{"formula": "titanium gallium antimonide Ti10Ga3Sb3", "sg": "Fmm2", "xc": "r²SCAN", "rigidity modulus [GPa]": 74, "modulus of elasticity in tension [GPa]": 187}